At the r2SCAN meta-GGA level, IrSr₂ (space group Fm3̄m, #225) shows an E_f of -0.11 eV atom⁻¹.
According to r2SCAN meta-GGA, the neutral point defect Vac(Ta) (site 1 of 5) in C₃Ta₅V (space group P3m1, #156) (36-site supercell) has an average outward relaxation of the first-neighbor shell around the defect of 0.055 Å and a largest atomic shift in the host crystal of 0.082 Å.